First-principles data

- gas-phase ligand-exchange reaction WOF₄ + AlH₃ → WH(O)F₃ + AlH₂F: ωB97X-D3(BJ) reaction entropy at 298 K and 1 bar 29.0 J/(mol K), zero-point contribution to the reaction enthalpy 5.8 kJ/mol
- gas-phase ligand-exchange reaction MoCl₅ + SiH₂Cl₂ → MoHCl₄ + SiHCl₃: ωB97X-D3(BJ) reaction entropy at 298 K and 1 bar 8.7 J/(mol K), zero-point contribution to the reaction enthalpy 0.1 kJ/mol
- gas-phase formation of Si₂H₆ and HCl from SiH₃Cl and SiH₄ by silylation: ωB97X-D3(BJ) reaction entropy at 298 K and 1 bar 4.7 J/(mol K), zero-point contribution to the reaction enthalpy -4.7 kJ/mol
- vapor-phase conversion of RhCl(PF₃)₂ into Rh(NH₂)₂Cl(PF₃)₂ via N₂H₄ oxidative addition: ωB97X-D3(BJ) (remark: a species has a lower, rearranged form; the path may end in a higher isomer of the product; a species is a high-lying triplet, not what would really form) reaction entropy at 298 K and 1 bar -148.9 J/(mol K), zero-point contribution to the reaction enthalpy -7.6 kJ/mol
- gas-phase addition Ta((CH3)3CN)(N(CH3)2)3 + H2 → TaH((CH3)3CNH)(N(CH3)2)3: ωB97X-D3(BJ) reaction entropy at 298 K and 1 bar -119.2 J/(mol K), zero-point contribution to the reaction enthalpy 25.0 kJ/mol
- the gas-phase reaction CH3CH2OH + Si(OH)3(Si(OH)3) → SiH(OH)3 + Si(OH)3(OCH2CH3), second reactant: a molecular model of an oxygen vacancy, which is an Si-Si bond; surface modeled: silica: ωB97X-D3(BJ) reaction entropy at 298 K and 1 bar 10.8 J/(mol K), zero-point contribution to the reaction enthalpy -2.7 kJ/mol
- gas-phase ligand exchange Cu(P(CH3)3)Cp + AlH3 → CuH(P(CH3)3) + AlH2Cp: ωB97X-D3(BJ) reaction entropy at 298 K and 1 bar 14.2 J/(mol K), zero-point contribution to the reaction enthalpy 4.7 kJ/mol
- the gas-phase ligand exchange Al(N(CH3)2)3 + BH3 → AlH(N(CH3)2)2 + BH2N(CH3)2: ωB97X-D3(BJ) reaction entropy at 298 K and 1 bar 26.2 J/(mol K), zero-point contribution to the reaction enthalpy 8.5 kJ/mol